Computed values

When phosphorus at the carbon position (PC) (site 1 of 5) in SiC (P3m1) (1 out of 20) is calculated with DFT-PBE (remark: doubtful), the net spin moment of the cell is 0.125 μB and the largest spin moment on one atom is 0.005 μB. We ran rev-vdW-DF2 on a neutral sulfur vacancy (VS) (site 4 of 4) in GeSb₂S₄ (R3m) (28-atom supercell) and found that its mean outward shift of the defect site's first shell of neighbours is -0.112 Å and its largest shift of a host atom is 0.141 Å. We ran DFT-PBE on Pt₂LaGeSi(100) surface (P4/nmm) (6.5 Å thick film) and found that its work function is 4.0 eV. When Sr (Im-3m) is calculated with DFT-r2SCAN, the density of states within about 0.4 eV of the Fermi level is 1.359 states/eV per atom, the shear modulus (Hill average) is 3.34 GPa, the Young's modulus (Hill average) is 9.06 GPa, the elastic constant C11 is 10.71 GPa, the elastic constant C12 is 10.34 GPa and the elastic constant C44 is 10.26 GPa. In experiments on Sr (fcc, Fm-3m), the Young's modulus is 15.7 GPa (300 K, annealed). In experiments on Sr (α (A1), Fm-3m), the shear modulus is 6.03 GPa (298 K). We ran PET-OMAD-S (machine-learned potential) on rock salt TiN(110) surface (7.4 Å thick film) and found that its surface energy is 3.0 J/m2. When Sn2CGe (R3m) is calculated with PET-OMat-S (machine-learned potential), the shear modulus (Hill average) is 29.66 GPa, the Young's modulus (Hill average) is 76.68 GPa, the elastic constant C11 is 95.62 GPa, the elastic constant C12 is 42.10 GPa, the elastic constant C13 is 39.53 GPa and the elastic constant C33 is 124.3 GPa. We ran DFT-PBE on ZnSrPF(100) surface (P4/nmm) (8.1 Å thick film) and found that its surface energy is 0.7 J/m2. When a two-dimensional crystal of FeBr₂ is calculated with DFT-PBEsol, the density of states within about 0.4 eV of the Fermi level is 0.839 states/eV per atom, the spin polarisation near the Fermi level is -99.01 % and the largest spin moment on one atom is 3.368 μB. When chalcopyrite InCuS₂(110) surface (7.9 Å thick film) is calculated with CHGNet 0.3.0 (machine-learned potential), the surface energy is 0.2 J/m2. When magnesium at the indium position (MgIn) in InCuCoSb (Pmn2₁) (1 out of 8) is calculated with DFT-PBE, the substitution energy is 0.0 eV. When Al₃As₂Sb(11-20) surface (P3m1) (6.2 Å thick film) is calculated with DFT-r2SCAN, the ionization energy is 5.4 eV. We ran DFT-PBE on AlGaAsSb(11-20) surface (P3m1) (4.2 Å thick film) and found that its electron affinity is 3.7 eV. When neutral antisite aluminum on the molybdenum sublattice (AlMo) (site 1 of 2) in Al₂Fe₃Mo₃C₂ (P-4m2) (30-atom supercell, elemental reference states) is calculated with DFT-PBE, the formation energy is 0.1 eV. We ran DFT-r2SCAN on In substituting for Mg in Mg2Pb (Fm-3m) (1 in 16) and found that its density of states within about 0.4 eV of the Fermi level is 0.137 states/eV per atom. We ran DFT (LDA) on Cu₄Pt (R-3m) and found that its bulk modulus is 211 GPa. We ran DFT-PBEsol on a sheet of Hf2Zr2Te4Se3S and found that its work function is 5.1 eV.